| formula | space group | case | method | remark | substitutional energy [eV] |
|---|---|---|---|---|---|
| thortveitite-type Ca2As2O7 | C2/m | S substituting for O (site 1 of 3), 1 in 21 | rMS-RPBEl | doubtful: it includes the strain energy of another functional's geometry | 3.1 |